Simulation summary

crystal & symmetry & theory & E_f [eV/atom] \\
\hline
trigonal Nb3MoCu2Al6 & P3m1, trigonal & DFT-PBEsol & -0.37 \\